Cs2TeI4Cl2 (I4/mmm) by PBEsol (remark: doubtful: the cell and its end members may not have kept one structure) → energy of mixing ΔE_mix (reference states: Cs2TeI6 and Cs2TeCl6, both in space group Fm-3m) 17.62 meV atom⁻¹